| crystal | method | remark | thermochemical onset at 0 K [eV] |
|---|---|---|---|
| the gas-phase dissociative electron attachment e⁻ + La(SiMe3)Cl2 → LaCl2 + SiMe3⁻ | CCSD(T)//ωB97X-D3(BJ) | not checked against measurements | 1.47 |